DFT results

According to ωB97M-V//r2SCAN+rVV10, the reaction AlCl3* + NH3(g) → AlCl3(NH3)* at a top Al atom (originally bonded to 3 O) on bare a-Al2O3 (simulation cell with a 1.11 nm² cross-section parallel to the surface) (remark: not checked against measurements; a state may be metastable; one patch of a glass that a learned potential made) has a reaction energy of the ligand's uptake of -0.88 eV. At the ωB97M-V//r2SCAN+rVV10 level, the reaction Sc(NH2)* + F* + NH3(g) → Sc(NH2)2* + HF(g) at a top Sc atom (originally bonded to 5 F) on ScF3(100) at its fivefold site (1.62 nm² cell) (remark: not checked against measurements; includes a rearrangement of the surface) shows a reaction energy of the ligand's uptake of 1.22 eV. At the rev-vdW-DF2//r2SCAN+rVV10 level, the reaction Ga(OCH3)* + F* + CH3OH(g) → Ga(OCH3)2* + HF(g) at a top Ga atom (originally bonded to 6 F) on GaF3(01-12) at its sixfold site (2.01 nm² cell) (remark: not checked against measurements; a state may be metastable) shows a reaction energy of the ligand's uptake of -0.06 eV. At the RPBE//r2SCAN+rVV10 level, the reaction LaCl3(CO)* + CO(g) → LaCl3(CO)2* at a top La atom (originally bonded to 6 O) on clean hexagonal La2O3(0001) surface (simulation cell with a 1.20 nm² cross-section parallel to the surface) (remark: not checked against measurements; a state may be metastable; the last uptake includes an O atom's return to its site) shows a reaction energy of the ligand's uptake of 0.48 eV. At the HSE06-D3(BJ)//r2SCAN+rVV10 level, the reaction Ga* + Cl* + CH3OH(g) → Ga(OCH3)* + HCl(g) at a top Ga atom (originally bonded to 3 N and 2 Cl) on GaN(0001) with Cl at three quarters of a monolayer relative to the top Ga layer (simulation cell with a 1.05 nm² cross-section parallel to the surface) (remark: not checked against measurements; the polar slab has an unscreened field) shows a reaction energy of the ligand's uptake of 0.17 eV. At the RPBE//r2SCAN+rVV10 level, the reaction Zr(N2H4)* + N2H4(g) → Zr(N2H4)2* at the added Zr atom (originally bonded to 6 F) on β-ZrF4(100) + 1 ZrF4 unit (simulation cell with a 1.54 nm² cross-section parallel to the surface) (remark: not checked against measurements; a state may be metastable) shows a reaction energy of the ligand's uptake of -0.63 eV. At the rev-vdW-DF2//r2SCAN+rVV10 level, the reaction Y(acac)2* + F* + Sn(acac)2(g) → Y(acac)3* + SnF(acac)(g) at the added Y atom (originally bonded to 6 F) on YF3(010) carrying one additional YF3 formula unit (simulation cell with a 1.66 nm² cross-section parallel to the surface) (remark: not checked against measurements) shows a reaction energy of the ligand's uptake of -0.06 eV. At the ωB97M-V//r2SCAN+rVV10 level, the reaction La(tfac)* + F* + Htfac(g) → La(tfac)2* + HF(g) (tfac = trifluoroacetylacetonate) at a top La atom (originally bonded to 9 F) on LaF3(0001) (1.33 nm² cell) (remark: not checked against measurements; a state may be metastable) shows a reaction energy of the ligand's uptake of -0.10 eV. At the rev-vdW-DF2//r2SCAN+rVV10 level, the reaction Ca(Me2amd)* + F* + H(Me2amd)(g) → Ca(Me2amd)2* + HF(g) (Me2amd = N,N'-dimethylacetamidinate) at a top Ca atom (originally bonded to 7 F) on (111)-oriented CaF2 surface (simulation cell with a 1.52 nm² cross-section parallel to the surface) (remark: not checked against measurements; a state may be metastable) shows a reaction energy of the ligand's uptake of 1.22 eV. At the r2SCAN+rVV10 level, the reaction W* + CO(g) → W(CO)* at the added W atom (originally bonded to 4 W) on (110) surface of tungsten with one adatom (simulation cell with a 1.77 nm² cross-section parallel to the surface) (remark: not checked against measurements; a state may be metastable) shows a reaction energy of the ligand's uptake of -2.40 eV. At the ωB97M-V//r2SCAN+rVV10 level, the reaction Al(NMe2)2* + F* + Ga(NMe2)3(g) → Al(NMe2)3* + GaF(NMe2)2(g) at a top Al atom (originally bonded to 6 F) on α-AlF3(01-12) at its sixfold-coordinated site (simulation cell with a 1.92 nm² cross-section parallel to the surface) (remark: not checked against measurements; a state may be metastable) shows a reaction energy of the ligand's uptake of 0.47 eV. At the r2SCAN+rVV10 level, the reaction GaCl3(CH3CN)* + CH3CN(g) → GaCl3(CH3CN)2* at a top Ga atom (originally bonded to 3 O) on bare (010) surface of β-Ga2O3 (simulation cell with a 1.37 nm² cross-section parallel to the surface) (remark: not checked against measurements; a state may be metastable; the surface is metastable, as it has a lower form) shows a reaction energy of the ligand's uptake of -0.67 eV. According to HSE06-D3(BJ)//r2SCAN+rVV10, the reaction Mn(N2H4)* + N2H4(g) → Mn(N2H4)2* at a top Mn atom (originally bonded to 5 Cl) on (10-14)-oriented MnCl2 surface (simulation cell with a 1.58 nm² cross-section parallel to the surface) (remark: not checked against measurements) has a reaction energy of the ligand's uptake of -1.44 eV. At the RPBE//r2SCAN+rVV10 level, the reaction Hf(HCOO)* + F* + HCOOH(g) → Hf(HCOO)2* + HF(g) at a top Hf atom (originally bonded to 6 F) on amorphous HfOF2 (1.39 nm² cell) (remark: not checked against measurements; a state may be metastable; one site of one small amorphous model) shows a reaction energy of the ligand's uptake of 0.35 eV. At the HSE06-D3(BJ)//r2SCAN+rVV10 level, the reaction FeCl* + F* + HCl(g) → FeCl2* + HF(g) at a top Fe atom (originally bonded to 5 F) on fivefold site of FeF3(01-12) (simulation cell with a 1.33 nm² cross-section parallel to the surface) (remark: not checked against measurements; a state may be metastable) shows a reaction energy of the ligand's uptake of 0.28 eV. At the RPBE//r2SCAN+rVV10 level, the reaction Zr(tfac)2* + F* + Htfac(g) → Zr(tfac)3* + HF(g) (tfac = trifluoroacetylacetonate) at a top Zr atom (originally bonded to 6 F; already out on the surface, 6.4 Å from its lattice site) on fluorinated monoclinic ZrO2(-111), with 18.0 F per nm² (in a rebuilt form of the surface, 1.33 nm² cell) (remark: not checked against measurements; crowded by its periodic images; includes a rearrangement of the surface; the surface has many rebuilt forms, and lower ones may exist; the surface is metastable, as it has a lower form) shows a reaction energy of the ligand's uptake of 1.20 eV. According to rev-vdW-DF2//r2SCAN+rVV10, the reaction ZrH2* + F* + H2(g) → ZrH3* + HF(g) at a top Zr atom (originally bonded to 6 F) on ZrF4(-111) in the β phase (simulation cell with a 1.80 nm² cross-section parallel to the surface) (remark: not checked against measurements) has a reaction energy of the ligand's uptake of 1.93 eV. At the r2SCAN+rVV10 level, the reaction Sn(PEt3)* + PEt3(g) → Sn(PEt3)2* at a top Sn atom (originally bonded to 6 F) on SnF4(001) (1.65 nm² cell) (remark: not checked against measurements; a state may be metastable) shows a reaction energy of the ligand's uptake of 0.31 eV. At the r2SCAN+rVV10 level, the reaction Sr* + F* + HCOOH(g) → Sr(HCOO)* + HF(g) at a top Sr atom (originally bonded to 7 F) on (111)-oriented SrF2 surface (simulation cell with a 1.29 nm² cross-section parallel to the surface) (remark: not checked against measurements) shows a reaction energy of the ligand's uptake of 0.18 eV. According to RPBE//r2SCAN+rVV10, the reaction In(OCH3)* + F* + Si(CH3)3(OCH3)(g) → In(OCH3)2* + SiF(CH3)3(g) at a top In atom (originally bonded to 3 O and 3 F) on F-covered bixbyite In2O3(111) with 3.4 F atoms per nm² (simulation cell with a 1.78 nm² cross-section parallel to the surface) (remark: not checked against measurements) has a reaction energy of the ligand's uptake of -0.22 eV. According to rev-vdW-DF2//r2SCAN+rVV10, the reaction La* + Cl* + CH3OH(g) → La(OCH3)* + HCl(g) at a top La atom (originally bonded to 8 Cl) on (10-10)-oriented LaCl3 surface (simulation cell with a 1.96 nm² cross-section parallel to the surface) (remark: not checked against measurements) has a reaction energy of the ligand's uptake of 0.44 eV. At the rev-vdW-DF2//r2SCAN+rVV10 level, the reaction YI2* + F* + HI(g) → YI3* + HF(g) at a top Y atom (originally bonded to 3 O and 3 F) on F-covered bixbyite Y2O3(111) with 3.1 F atoms per nm² (simulation cell with a 1.94 nm² cross-section parallel to the surface) (remark: not checked against measurements; a state may be metastable) shows a reaction energy of the ligand's uptake of 0.43 eV. According to rev-vdW-DF2//r2SCAN+rVV10, the reaction Ti* + F* + HNMe2(g) → Ti(NMe2)* + HF(g) at a top Ti atom (originally bonded to 4 O and 2 F) on fluorinated anatase TiO2(101), with 10.3 F per nm² (1.16 nm² cell) (remark: not checked against measurements) has a reaction energy of the ligand's uptake of 0.33 eV. At the RPBE//r2SCAN+rVV10 level, the reaction Si* + F* + CF3COOH(g) → Si(CF3COO)* + HF(g) at a top Si atom (originally bonded to 3 N and 1 F) on (0001) surface of β-Si3N4 covered with 6.0 F/nm² and 6.0 NH/nm² (simulation cell with a 1.50 nm² cross-section parallel to the surface) (remark: not checked against measurements) shows a reaction energy of the ligand's uptake of 0.81 eV. At the ωB97M-V//r2SCAN+rVV10 level, the reaction BaI* + F* + HI(g) → BaI2* + HF(g) at a top Ba atom (originally bonded to 7 F) on BaF2(111) (1.48 nm² cell) (remark: not checked against measurements; a state may be metastable) shows a reaction energy of the ligand's uptake of -0.24 eV. At the r2SCAN+rVV10 level, the reaction Fe(CO)* + CO(g) → Fe(CO)2* at a top Fe atom (originally bonded to 5 Cl) on FeCl2(10-14) (1.50 nm² cell) (remark: not checked against measurements; another spin state is close in energy) shows a reaction energy of the ligand's uptake of -0.10 eV. According to rev-vdW-DF2//r2SCAN+rVV10, the reaction Si(acnac)2* + Hacnac(g) → Si(acnac)3* + H* (on O) (acnac = 4-iminopent-2-en-2-olate) at a top Si atom (originally bonded to 4 O) on amorphous SiO2 with a free OH coverage of 1.4 per nm² (simulation cell with a 1.45 nm² cross-section parallel to the surface) (remark: not checked against measurements; a state is an ion pair, not a neutral adsorbed molecule; a state may be metastable; another Si also takes a fifth neighbour, which the equation doesn't show; crowded by its periodic images; one patch of a glass that a learned potential made; the site is in a strained three-membered ring; the surface is metastable, as it has a lower form) has a reaction energy of the ligand's uptake of -1.41 eV. According to r2SCAN+rVV10, the reaction Zn(dmae)* + F* + Hdmae(g) → Zn(dmae)2* + HF(g) (dmae = 2-dimethylaminoethoxide) at a top Zn atom (originally bonded to 5 F) on ZnF2(110) (1.65 nm² cell) (remark: not checked against measurements; a state may be metastable) has a reaction energy of the ligand's uptake of -0.65 eV. According to ωB97M-V//r2SCAN+rVV10, the reaction Li* + F* + Hacnac(g) → Li(acnac)* + HF(g) (acnac = 4-iminopent-2-en-2-olate) at a top Li atom (originally bonded to 5 F) on (100)-oriented LiF surface (simulation cell with a 1.18 nm² cross-section parallel to the surface) (remark: not checked against measurements) has a reaction energy of the ligand's uptake of 1.36 eV. According to rev-vdW-DF2//r2SCAN+rVV10, the reaction Sn* + F* + HBr(g) → SnBr* + HF(g) at a top Sn atom (originally bonded to 5 O and 1 F) on fluorinated (110) surface of rutile SnO2 bearing 9.3 F atoms per nm² (simulation cell with a 1.29 nm² cross-section parallel to the surface) (remark: not checked against measurements; sensitive to the slab's thickness) has a reaction energy of the ligand's uptake of -0.41 eV. According to RPBE//r2SCAN+rVV10, the reaction Hf* + Cl* + CF3COOH(g) → Hf(CF3COO)* + HCl(g) at a top Hf atom (originally bonded to 4 O and 3 Cl) on chlorinated monoclinic HfO2(-111), with 9.2 Cl per nm² (1.31 nm² cell) (remark: not checked against measurements; includes the strain of a crowded layer; may include a rearrangement of the surface) has a reaction energy of the ligand's uptake of -1.94 eV. According to rev-vdW-DF2//r2SCAN+rVV10, the reaction In* + F* + CF3COOH(g) → In(CF3COO)* + HF(g) at a top In atom (originally bonded to 6 F) on InF3(01-12) (1.17 nm² cell) (remark: not checked against measurements) has a reaction energy of the ligand's uptake of -0.61 eV.